Simulation summary

Within r2SCAN+D3(BJ), a neutral Pd monovacancy in Hf₂Pd [No. 225] (24-atom cell) is found to have a density of states within about 0.4 eV of the Fermi level of 1.181 states/eV per atom. Substitutional Bi on the Sn site (site 2 of 2) in Sn₂PbO₃ [No. 11] (1 in 8) was studied in PBE+D3(BJ), where its density of states within about 0.4 eV of the Fermi level equals 0.087 states/eV per atom. C substituting for P in In2PSb [R3m] (25% C) was studied in PBE, where its density of states within about 0.4 eV of the Fermi level equals 0.173 states/eV per atom. Cu₅MgS₆ [No. 8] was studied in r²SCAN, where its density of states within about 0.4 eV of the Fermi level equals 0.736 states/eV per atom. Within RPBE, a neutral Pb monovacancy in SnPb [No. 216] (32-atom cell) (remark: doubtful) is found to have a density of states within about 0.4 eV of the Fermi level of 0.474 states/eV per atom. Within PBE, C substituting for N (site 7 of 8) in Ta3Nb5N8 [P3m1] (12.5% C) is found to have a density of states within about 0.4 eV of the Fermi level of 0.218 states/eV per atom. Within PW91, substitutional S on the N site (next to 1 Hf, 4 Ti and 1 Zr) in Ti₃ZrHf₂N₆ [No. 10] (8.33% S) is found to have a density of states within about 0.4 eV of the Fermi level of 0.384 states/eV per atom. Substitutional Cu on the Zn site in ZnLi₂Ge [No. 216] (1 in 8) was studied in PBEsol, where its density of states within about 0.4 eV of the Fermi level equals 0.073 states/eV per atom. ordered Hf₀.₅Ti₀.₅Si₂ [No. 38] was studied in r²SCAN, where its density of states within about 0.4 eV of the Fermi level equals 0.249 states/eV per atom. Within PBEsol, substitutional Ni on the Fe site (site 1 of 2) in BiGaFe₆ [No. 187] (1 in 18) is found to have a density of states within about 0.4 eV of the Fermi level of 0.817 states/eV per atom, a spin polarisation near the Fermi level of -22.84 %, a net spin moment of the cell of 38.15 μB and a largest spin moment on one atom of 2.282 μB. Nb substituting for W in WCu5 [P6322] (16.7% Nb) was studied in PBEsol, where its density of states within about 0.4 eV of the Fermi level equals 0.644 states/eV per atom. Y2PBrCl2 [Pmmm] was studied in PBEsol (remark: doubtful), where its density of states within about 0.4 eV of the Fermi level equals 0.232 states/eV per atom. Substitutional Ge on the Si site (site 2 of 2) in ordered Co₂Hf₀.₅Zr₀.₅Si₂ [No. 123] (25% Ge) was studied in AM05, where its density of states within about 0.4 eV of the Fermi level equals 0.578 states/eV per atom. ordered PbSi₁.₅Ge₂.₅ [No. 8] was studied in WC, where its density of states within about 0.4 eV of the Fermi level equals 0.132 states/eV per atom. Within GFN1-xTB (tight binding), a neutral S monovacancy (site 5 of 7) in W₃TaS₇Se [No. 156] (36-atom cell) is found to have a density of states within about 0.4 eV of the Fermi level of 0.278 states/eV per atom. Within rev-vdW-DF2, Ni4GeSi [Pmn21] is found to have a density of states within about 0.4 eV of the Fermi level of 0.435 states/eV per atom.